Simulation summary

Pb3ZrTi2O9 (space group P4mm)
functional: GGA-PBE
hole effective mass (harmonic mean over directions): 0.608 m₀

hafnium diselenide (HfSe2), freestanding sheet
functional: PW91
hole effective mass (harmonic mean over directions): 0.183 m₀

AlBN2 (space group Pmm2), at 1.5 GPa
functional: rVV10
hole effective mass (harmonic mean over directions): 1.721 m₀

trigonal ordered Hg0.25Zn0.75S (space group P3m1), ε_biax = +1.5% in the (0001) plane
functional: PW91
hole effective mass (harmonic mean over directions): 0.384 m₀

tetragonal YSi2TaO8 (space group I-4m2)
functional: r2SCAN+D3(BJ)-ATM
hole effective mass (harmonic mean over directions): 2.481 m₀

monoclinic HfSnO4 (space group P2/c), ε_biax = -2.4% in the (010) plane
functional: GGA-PBE
remark: doubtful
hole effective mass (harmonic mean over directions): 3.284 m₀

rhombohedral ordered Cd0.5Zn0.5S0.75Se0.25 (space group R3m), +3% [0001] uniaxial strain
functional: r²SCAN
hole effective mass (harmonic mean over directions): 0.411 m₀
energy relative to the unstrained structure: 6.002 meV per atom
longitudinal stress in uniaxial tension (+) or compression (−): 2.928 GPa

tetragonal Ba2ZrPbO6 (space group P4/mmm), +1.5% [001] uniaxial strain
functional: GGA-PBEsol
remark: doubtful
hole effective mass (harmonic mean over directions): 0.854 m₀

orthorhombic MgZnHgTe3 (space group Imm2), ε_biax = -2% in the (001) plane
functional: GGA-PBEsol
hole effective mass (harmonic mean over directions): 0.178 m₀
energy relative to the unstrained structure: 3.884 meV per atom
avg. in-plane stress (+ = tension): -0.961 GPa

cubic SnTiO3, with the lattice vectors of PbTiO3
functional: r2SCAN+rVV10
hole effective mass (harmonic mean over directions): 0.369 m₀

tetragonal InPS4 (space group I-4)
functional: PBEsol+D3(BJ)
hole effective mass (harmonic mean over directions): 0.907 m₀

Pb3CdSe2Te2 (space group R3m)
functional: GGA-PBE
hole effective mass (harmonic mean over directions): 0.322 m₀

monoclinic Ca5CdO6 (space group Cm), -0.75% [100] uniaxial strain
functional: GGA-PBEsol
remark: doubtful
hole effective mass (harmonic mean over directions): 2.048 m₀

rhombohedral LaBiAl2O6 (space group R32), under +3.38% shear between [1-100] and [0001]
functional: WC
remark: doubtful: the cells may differ in a second way, such as a distortion that only some of them made, so their differences needn't come from the stated change
hole effective mass (harmonic mean over directions): 1.276 m₀
energy relative to the unstrained structure: 3.413 meV per atom
σ_shear: 3.287 GPa

LaSi2TaO8 (space group I-4m2)
functional: revTPSS
remark: doubtful
hole effective mass (harmonic mean over directions): 1.335 m₀

tetragonal Ge5HfN8 (space group I-4)
functional: DFT-LDA
remark: doubtful
hole effective mass (harmonic mean over directions): 1.047 m₀

rhombohedral InAlAsCl (space group R3m)
functional: rev-vdW-DF2
hole effective mass (harmonic mean over directions): 0.750 m₀

rhombohedral ordered Hf0.5Ti0.5O2 (space group R-3m)
functional: r²SCAN
hole effective mass (harmonic mean over directions): 0.648 m₀

trigonal ScInSe3 (space group P3m1)
functional: r2SCAN+D3(BJ)
remark: doubtful
hole effective mass (harmonic mean over directions): 0.854 m₀

trigonal Ga5AlAs6 (space group P3m1), -0.8% [1-100] uniaxial strain
functional: GGA-PBE
hole effective mass (harmonic mean over directions): 0.060 m₀
energy relative to the unstrained structure: 0.500 meV per atom
longitudinal stress in uniaxial tension (+) or compression (−): -0.835 GPa

hexagonal ordered Sn0.5Si0.5O2 (space group P6_3)
functional: GGA-PBE
hole effective mass (harmonic mean over directions): 3.024 m₀

monoclinic ordered In0.5Ga0.5AlO3 (space group Cm)
functional: GGA-PBE
remark: doubtful
hole effective mass (harmonic mean over directions): 4.591 m₀

trigonal LaYAl2O6 (space group P-3m1)
functional: GGA-PBE
hole effective mass (harmonic mean over directions): 1.744 m₀

monoclinic ordered In0.75Al0.25N (space group Pm), ε_biax = -3% in the (001) plane
functional: r²SCAN
hole effective mass (harmonic mean over directions): 0.299 m₀
energy relative to the unstrained structure: 22.27 meV per atom
avg. in-plane stress (+ = tension): -8.277 GPa